Simulation summary

r²SCANh predicts that ULiO3 [#167] has a largest spin moment on one atom of 1.099 μB.